According to r²SCAN, Pt3ReSi4Y2 [P-4m2] has an elastic constant C33 of 254.9 GPa, an elastic constant C44 of 67.55 GPa, a VRH Poisson's ratio of 0.319, a longitudinal wave velocity of the polycrystalline aggregate of 5.120 km s⁻¹, a vt (polycrystal) of 2.637 km s⁻¹ and a θD^el of 341.3 K.